First-principles data

Task: estimate the r2SCAN result for scandium oxysulfide (P63/mmc, No. 194).
Answer: highest phonon frequency ω_max 624 cm^-1, mean vibrational frequency 333 cm^-1, Debye temperature from the mean lattice vibrational frequency 640 K, largest gap in the phonon spectrum 0 cm^-1, zero-point vibrational energy (ZPVE) 62.0 meV per atom and specific heat cv at 298 K 0.646 J/(g K)

Task: estimate the r2SCAN+U result for La2MgNiO6 (R-3).
Answer: highest phonon frequency ω_max 710 cm^-1, mean vibrational frequency 346 cm^-1, Debye temperature from the mean lattice vibrational frequency 664 K, largest gap in the phonon spectrum 60 cm^-1, zero-point vibrational energy (ZPVE) 64.3 meV per atom and specific heat cv at 298 K 0.423 J/(g K)

Task: estimate the r2SCAN result for In2Ga3P3S3 (Pmm2, No. 25).
Answer: highest phonon frequency ω_max 395 cm^-1, maximum ωLO(Γ) 395 cm^-1, mean vibrational frequency 223 cm^-1, Debye temperature from the mean lattice vibrational frequency 428 K, largest gap in the phonon spectrum 17 cm^-1 and zero-point vibrational energy (ZPVE) 41.5 meV per atom

Q: What does r2SCAN give for MnCo5Ga4 (P4/mmm)?
A: The highest phonon frequency ω_max is 304 cm^-1, the mean vibrational frequency is 201 cm^-1, the Debye temperature from the mean lattice vibrational frequency is 386 K, the largest gap in the phonon spectrum is 0 cm^-1, the zero-point vibrational energy (ZPVE) is 37.4 meV per atom and the specific heat cv at 298 K is 0.365 J/(g K).

Q: What does r2SCAN give for In2AlN3 (Cmc21, No. 36)?
A: The highest phonon frequency ω_max is 753 cm^-1, the maximum ωLO(Γ) is 753 cm^-1, the mean vibrational frequency is 397 cm^-1, the Debye temperature from the mean lattice vibrational frequency is 762 K, the largest gap in the phonon spectrum is 60 cm^-1 and the zero-point vibrational energy (ZPVE) is 73.9 meV per atom.

Task: estimate the r2SCAN result for Ca4NF5 (Immm, No. 71).
Answer: highest phonon frequency ω_max 559 cm^-1, maximum ωLO(Γ) 558 cm^-1, mean vibrational frequency 259 cm^-1, Debye temperature from the mean lattice vibrational frequency 496 K, largest gap in the phonon spectrum 0 cm^-1 and zero-point vibrational energy (ZPVE) 48.1 meV per atom

Q: What does r2SCAN give for Nb5Si3 (I4/mcm)?
A: The highest phonon frequency ω_max is 478 cm^-1, the mean vibrational frequency is 253 cm^-1, the Debye temperature from the mean lattice vibrational frequency is 486 K, the largest gap in the phonon spectrum is 41 cm^-1, the zero-point vibrational energy (ZPVE) is 47.1 meV per atom and the specific heat cv at 298 K is 0.317 J/(g K).

Task: estimate the r2SCAN+U result for chromium(III) tetraphosphate (P21/c, No. 14).
Answer: highest phonon frequency ω_max 1343 cm^-1, maximum ωLO(Γ) 1341 cm^-1, mean vibrational frequency 541 cm^-1, Debye temperature from the mean lattice vibrational frequency 1038 K, largest gap in the phonon spectrum 126 cm^-1 and zero-point vibrational energy (ZPVE) 100.6 meV per atom

Q: What does r2SCAN+U give for BaSrFeO4 (Cmcm) (remark: has imaginary modes; may be too low, without LO-TO splitting)?
A: The highest phonon frequency ω_max is 543 cm^-1.

Q: What does r2SCAN+rVV10 give for Cr2ZrO8 (P-3m1) (remark: has imaginary modes)?
A: The highest phonon frequency ω_max is 1098 cm^-1 and the maximum ωLO(Γ) is 1096 cm^-1.

Q: What does r2SCAN+rVV10 give for CsBa2SnS4Cl (I4/mcm, No. 140)?
A: The highest phonon frequency ω_max is 407 cm^-1, the maximum ωLO(Γ) is 407 cm^-1, the mean vibrational frequency is 147 cm^-1, the Debye temperature from the mean lattice vibrational frequency is 283 K, the largest gap in the phonon spectrum is 144 cm^-1 and the zero-point vibrational energy (ZPVE) is 27.4 meV per atom.

Task: estimate the r2SCAN result for Nd3NiAlS7 (P63, No. 173).
Answer: highest phonon frequency ω_max 492 cm^-1, maximum ωLO(Γ) 490 cm^-1, mean vibrational frequency 206 cm^-1, Debye temperature from the mean lattice vibrational frequency 395 K, largest gap in the phonon spectrum 70 cm^-1 and zero-point vibrational energy (ZPVE) 38.3 meV per atom

Q: What does r2SCAN give for Nb4B3C2 (Cmcm, No. 63)?
A: The highest phonon frequency ω_max is 776 cm^-1, the mean vibrational frequency is 425 cm^-1, the Debye temperature from the mean lattice vibrational frequency is 816 K, the largest gap in the phonon spectrum is 134 cm^-1, the zero-point vibrational energy (ZPVE) is 79.1 meV per atom and the specific heat cv at 298 K is 0.366 J/(g K).

Q: What does r2SCAN give for Ca2MgN2 (P21/c, No. 14)?
A: The highest phonon frequency ω_max is 597 cm^-1, the maximum ωLO(Γ) is 597 cm^-1, the mean vibrational frequency is 310 cm^-1, the Debye temperature from the mean lattice vibrational frequency is 595 K, the largest gap in the phonon spectrum is 0 cm^-1 and the zero-point vibrational energy (ZPVE) is 57.7 meV per atom.

Task: estimate the r2SCAN+rVV10 result for Na4CdP2 (R-3m, No. 166).
Answer: highest phonon frequency ω_max 389 cm^-1, maximum ωLO(Γ) 389 cm^-1, mean vibrational frequency 161 cm^-1, Debye temperature from the mean lattice vibrational frequency 308 K, largest gap in the phonon spectrum 64 cm^-1 and zero-point vibrational energy (ZPVE) 29.9 meV per atom

Task: estimate the r2SCAN+U result for CaVF6 (P-1, No. 2).
Answer: highest phonon frequency ω_max 722 cm^-1, maximum ωLO(Γ) 722 cm^-1, mean vibrational frequency 283 cm^-1, Debye temperature from the mean lattice vibrational frequency 543 K, largest gap in the phonon spectrum 71 cm^-1 and zero-point vibrational energy (ZPVE) 52.7 meV per atom